{"formula": "MgLu2SiO6", "sg": "I4/m", "xc": "DFT (r2SCAN)", "density ρ [g/cc]": 8.346, "avg. NN distance rNN [Å]": 1.889, "length of lattice vector a [Å]": 5.184, "c-axis lattice parameter [Å]": 7.379, "mean Lu-site bond distance (CN = 12) [Å]": 2.616}
{"formula": "CoZrF6", "sg": "R-3", "xc": "hybrid DFT (HSE06)", "E_f [eV/atom]": -3.44}
{"formula": "Ba2Ag2AsP", "sg": "P-6m2", "xc": "hybrid DFT (HSE06)", "elastic stiffness coefficient c13 [GPa]": 25.31, "elastic stiffness coefficient c33 [GPa]": 72.87, "elastic stiffness coefficient c44 [GPa]": 29.26, "νH": 0.230, "longitudinal wave velocity of the polycrystalline aggregate [km s⁻¹]": 3.956, "polycrystalline transverse sound velocity [km s⁻¹]": 2.344}
{"formula": "NbMn4Cd", "sg": "F-43m", "xc": "WC", "magnetization M [μ_B/atom]": 1.32}
{"formula": "CaCdBr2", "sg": "R-3m", "xc": "DFT (PBEsol)", "average electron effective mass [m_0]": 0.40}
{"formula": "HfTaGa", "sg": "P4/nmm", "xc": "optB88-vdW", "remark": "doubtful", "D(E) averaged from about 0.4 eV below to about 0.4 eV above EF [states/eV per atom]": 0.713}
{"formula": "AlLaSn", "sg": "P63/mmc", "xc": "DFT (PBEsol)", "remark": "without LO-TO splitting", "ω_max(Γ) [1/cm]": 317}
{"formula": "CuAlSn2O6", "sg": "R3", "case": "at 8 GPa", "xc": "HSEsol", "remark": "doubtful", "calculated bandgap energy [eV]": 1.32}
{"formula": "Cs2Li2ThO4", "sg": "C2/m", "case": "constrained to the Rb2Li2ThO4 lattice", "xc": "DFT (r2SCAN)", "avg. NN distance rNN [Å]": 2.207, "mean Cs-site bond distance (CN = 6) [Å]": 2.996}
{"formula": "K2PtSe2", "sg": "Immm", "xc": "CAM-B3LYP", "calculated smallest valence-to-conduction band gap at the same k-point [eV]": 5.635}
{"formula": "Sn8SSe6Te", "sg": "Cmmm", "xc": "PET-OMAD-S (machine-learned potential)", "lowest optical phonon frequency at Γ (imaginary shown as negative) [1/cm]": 19.74}
{"formula": "Na2AgTlBr3Cl3", "sg": "P1", "xc": "DFT (PBEsol)", "calculated smallest valence-to-conduction band gap at the same k-point [eV]": 0.376}
{"formula": "SnGeTe3", "sg": "P-31m", "xc": "HSE12", "calculated bandgap energy [eV]": 0.00}
{"formula": "Cu3NbS3Se", "sg": "R3m", "xc": "DFT (PBEsol)", "average electron effective mass [m_0]": 1.17}
{"formula": "NbRh", "sg": "P4/mmm", "case": "sheared by +3.6% between the [100] and [001] axes", "xc": "DFT (PBEsol)", "D(E) averaged from about 0.2 eV below to about 0.2 eV above EF [states/eV per atom]": 0.813, "average electron speed at the Fermi level [10⁵ m/s]": 6.091, "elastic strain energy [meV atom⁻¹]": 7.095, "shear stress τ [GPa]": 4.127}
{"formula": "Mg2Cd3S5", "sg": "R-3m", "xc": "DFT (r2SCAN)", "cell volume per atom [Å^3/atom]": 19.3}
{"formula": "Nb3Pt4", "sg": "I4/mmm", "xc": "DFT (PBEsol)", "E_f [eV/atom]": -0.60}
{"formula": "SnGe2", "sg": "P-3m1", "case": "-1% biaxial strain in the (0001) plane", "xc": "DFT-LDA", "cell volume per atom [Å^3/atom]": 25.0}
{"formula": "ZrSnGe2O8", "sg": "Imm2", "xc": "hybrid DFT (HSE06)", "calculated smallest valence-to-conduction band gap at the same k-point [eV]": 3.471}
{"formula": "BeZnI3Br", "sg": "P1", "xc": "r²SCAN+D3(BJ)", "average electron effective mass [m_0]": 0.83}
{"formula": "Ba2TiPdO6", "sg": "Fm-3m", "xc": "BEEF-vdW", "calculated smallest valence-to-conduction band gap at the same k-point [eV]": 0.462}
{"formula": "BaTa2O6", "sg": "C2/m", "xc": "r²SCAN+D3(BJ)-ATM", "static dielectric constant ε0": 13.4, "observed": "BaTa2O6 (phase not stated): static permittivity = 22 (film, sputtered)"}
{"formula": "Sc3FeO", "sg": "Pm-3m", "case": "-0.5% biaxial strain in the (111) plane", "xc": "DFT (r2SCAN)", "cell volume per atom [Å^3/atom]": 16.4}
{"formula": "monoclinic SiAs", "sg": "C2/m", "xc": "PET-OMat-S+D3(BJ) (machine-learned potential)", "cell volume per atom [Å^3/atom]": 22.0}